Computed values

- Zn4In2As3I5 in Pmm2: r2SCAN smallest principal value of the conduction-band effective mass tensor 0.10 mₑ, electron effective mass in the heaviest direction 0.24 mₑ, conduction-band density of states effective mass 0.15 mₑ, CB to CB+1 separation ΔE at the CBM k-point 0.93 eV, smallest vertical gap to the next band up among states near the conduction band edge 0.82 eV, absolute CBM offset between spin channels 0.00 eV